Simulation summary

- Pb$_2$ZrTiO$_6$ (R3m, #160), $\mathrm{Mo_{i}}$ defect: DD-RSH-CAM (remark: a lower state may be missing; less sure for a partly filled d or f shell; an unsure finite-size correction; this method missed its lab check) ε(6+/4+) − E$_v$ 1.58 eV, E$_c$ − ε(6+/4+) 2.80 eV
- alpha-AlF$_3$ (R$\bar{3}$c, #167), $\mathrm{Ta_{i}}$ defect: HSE (remark: a lower state may be missing; spin-orbit coupling matters here, and is left out; less sure for a partly filled d or f shell; the host's gap may be too narrow; this method missed its lab check) ε(+/0) − E$_v$ 8.21 eV, E$_c$ − ε(+/0) 2.32 eV
- In3AlAs4 (P-43m), Ti on Al's site, an ordered alloy: HSE (remark: spin-orbit coupling matters here, and is left out; less sure for a partly filled d or f shell; this method missed its lab check) ε(+/0) − E$_v$ 0.48 eV, E$_c$ − ε(+/0) 0.56 eV
- sulfur atom replacing platinum in a free-standing 1T-PtS$_2$ monolayer: r2SCAN+rVV10 + spin-orbit coupling (remark: such values missed their lab check) ε(2+/+) − E$_v$ -0.78 eV, E$_c$ − ε(2+/+) 2.79 eV, CTL (+2/+1) w.r.t. vacuum -7.38 eV, ε(+/0) − E$_v$ 0.42 eV, E$_c$ − ε(+/0) 1.60 eV, CTL (+1/0) w.r.t. vacuum -6.18 eV